Computed values

DFT (PBEsol) gives hexagonal Laves phase Cr2Ta (at 10 GPa) a lowest Γ-point phonon frequency excluding acoustic modes (imaginary reported as negative) of 90.22 cm-1.
mBJ predicts that Ge2ZrTiO6 [P4mm, #99] has an average electron effective mass of 1.37 m0.
DFT (PBE) gives AlCu3Co2 [Fd-3m, #227] a magnetic moment per atom of 0.3 Bohr magnetons per atom.
LDA (VWN) gives GaW3N [Pm-3m, #221] (-3.6% uniaxial strain along [001]) an average DOS within approximately ±0.2 eV of the Fermi level of 0.447 states/eV per atom.
DFT (PBEsol) predicts that GaAl5N6 [P31m, #157] (-3% uniaxial strain along [0001]) has a cell length a of 5.446 Å, a lattice parameter c of 4.874 Å, a crystallographic density Dx of 3.828 g/cm^3, an average nearest-neighbor distance of 1.887 Å, a shortest bond length from Al to its first coordination sphere of 1.880 Å and a maximum distance from Al to its first-shell neighbors of 1.892 Å.
SevenNet-l3i5 (machine-learned potential) predicts that GaEu3 [Fm-3m, #225] has a formation energy per atom of -0.2 eV per atom.
DFT (PBE) predicts that Hf3Si3N8 [Pm] has an average electron effective mass of 0.79 m0.
HSE06@PBE gives Al2Ga3InN6 [Cm, #8] a calculated minimum vertical band gap of 3.248 eV.
SevenNet-0 (machine-learned potential) gives chalcopyrite magnesium silicon arsenide [I-42d, #122] an atomic volume of 24 Å³/atom.
PET-MAD-S 1.6 (machine-learned potential) predicts that Ge2SeTe [P4/mmm, #123] has an atomic volume of 25 Å³/atom.
DFT (PBEsol) predicts that Pb2RbI5 [I4/mcm, #140] (at 2 GPa) has an average electron effective mass of 0.36 m0.
DFT (PBEsol) gives ZrGe2Si3N8 [C2, #5] (remark: doubtful) an orientationally averaged effective hole mass (harmonic average) of 1.772 m0.